HSE06 on r2SCAN geometries predicts that Hf_C at the (111) CTB in C (No. 227) (net charge 0 e) (remark: not checked against measurements) has a segregation energy (on the site nearest the fault plane, negative if bound) of -0.301 eV and a segregation energy (on the lowest site near the fault, negative if bound) of -0.685 eV. LC-ωPBE-D3(BJ)/SMD//B3LYP-D4 with no outer waters and a literature proton hydration energy predicts that the reaction [Ti(C4H4O6)(OH)2(H2O)2](aq) ⇌ [Ti(C4H3O6)(OH)2(H2O)]⁻(aq) + H2O + H⁺(aq) (ligand, in any protonation state: L-tartrate) (remark: the same calculation in ωB97M-V/SMD missed its lab check; the method's mean absolute error on like measurements is 4.1 log units) has a pKa at 25 °C of 1.1. LAK + Landauer transport gives the bcc-W(110)/fcc-Cu(111) interface at an interfacial C coverage of 7 atoms nm⁻² (bottom-to-top order, 14:18 surface-cell match, maximum strain 1.3%, 6° twist between close-packed rows of successive crystals) (remark: the same calculation in r2SCAN missed its lab check on sharp joins of pure metals; an idealized interface; a lower structure may exist) a specific resistance of 1.67 fΩ m², a mean electron reflection probability (incident from the lower W) of 49.5 %, a mean electron reflection probability (incident from the upper Cu) of 68.4 % and a Landauer conductance per area of 0.3532 ×10¹⁵ S/m². DD-PBE0 predicts that self-trapped holes (a peroxide at charge +2) in amorphous In-Ga oxide (In:Ga = 1:1) (on atoms within a few Å of an O site at the top of the valence band, originally bonded to Ga at 1.85 Å, In at 2.02 Å, In at 2.22 Å, Fermi level at the conduction band minimum, against the perfect film) (remark: a learned potential made the glass; not checked against measurements, and a related check on crystals missed; a single hole may be bound too weakly; one site in one model) has a formation energy (charge +1) of 2.40 eV. optB86b-vdW on r2SCAN geometries predicts that TiN (Fm-3m) has an energy of formation of -1.9 eV per atom. When it is measured, the formation enthalpy is -80 kcal/mol (298 K). r2SCAN+rVV10 predicts that the band of the Si-H stretch of SiH bonded to three Si (one mode per cell) at the reacting site before the step H* + Cl* → HCl(g) (at neighbouring atoms of two dimers in one row (Si-H and Ge-Cl)) on Si(001)-2×1 without spectator adsorbates (cell area 2.4 nm²) has a mean length of the stretching bonds of 1.489 Å and a Cartesian force constant between the bond's two atoms (along the bond) of 16.4 eV/Å². harmonic transition-state theory on RPBE//rev-vdW-DF2 gives the reaction SiO* → O* + Si* on Mo(321) (remark: the barrier may be too low, as DFT didn't follow the whole path) a log10 of the forward rate constant in s⁻¹ (200 °C) of 8.8, a log10 of the forward rate constant in s⁻¹ (300 °C) of 9.6, a log10 of the forward rate constant in s⁻¹ (400 °C) of 10.1, a log10 of the backward rate constant in s⁻¹ (300 °C, per site at unit coverages) of 5.9 and a log10 of the reaction probability per collision from the gas (300 °C) of 0.0. HSE06-D3(BJ)//r2SCAN+rVV10 gives the reaction SiH4(g) → SiH3* + H* (dissociative adsorption; SiH3 goes to the C atom and H to the Si atom) at the two atoms of one dimer (bare Si and bare C) on clean Si(001) 2×1 (2.36 nm² surface cell) (remark: r2SCAN+rVV10 missed its lab check on barriers) an activation barrier (from the adsorbed state) of 0.04 eV, a transition-state energy (relative to the separated reactants) of -0.40 eV, a reverse barrier of 2.02 eV and an overall barrier (largest rise from any state to a later one) of 0.04 eV. PBEsol + non-self-consistent spin-orbit coupling on rescaled r2SCAN geometries predicts that a free-standing 0.88 nm thick (111) film of Rh (Fm-3m) (4 atomic layers, 300 K, current along [1-21]) (remark: not checked against measurements) has a ballistic conductance per width (Fermi level shifted by -0.2 eV) of 21.9 G₀/nm, a ballistic conductance per width (Fermi level shifted by -0.1 eV) of 21.3 G₀/nm, a ballistic conductance per width (Fermi level shifted by +0.1 eV) of 19.6 G₀/nm and a ballistic conductance per width (Fermi level shifted by +0.2 eV) of 19.5 G₀/nm. LAK on r2SCAN geometries predicts that an In atom (bonded to 6 O; to 5 O without the defect; 3.05 Å from the defect) at interstitial H (charge -1; as a hydroxyl; nearest metals In at 2.6 Å, In at 2.8 Å, In at 2.9 Å, Ga at 3.0 Å and In at 3.1 Å) in amorphous In-Ga-Zn oxide (In:Ga:Zn = 2:2:1) (remark: such values missed their lab check, which had only other elements; a learned potential made the glass; the structure isn't a minimum in HSE06; metals trap two of the electrons, and in HSE06 such forms are almost never as stable as charge +1; includes a lasting rearrangement of the glass) has a quadrupole coupling C_Q of ¹¹⁵In of -318 MHz. rev-vdW-DF2//r2SCAN+rVV10 predicts that EtSH adsorbed on GaN(0001), with OH on three in four of the top Ga atoms and H2O on the rest (coverage 0.95 × 10¹⁴ cm⁻², molecular state) (remark: not checked against measurements; the slab has an unscreened polarization field; the surface is metastable, as it has a lower form) has an adsorption energy (negative if bound) of -0.48 eV. ωB97X-D3(BJ) predicts that gaseous Ag(CNMe) (name: (methyl isocyanide)silver) has a Hirshfeld charge on the Ag atom of -0.10 e, a Hirshfeld charge on the methyl isocyanide ligand of 0.10 e, a Hirshfeld spin population on the Ag atom of 0.90 and a Hirshfeld spin population on the methyl isocyanide ligand of 0.10.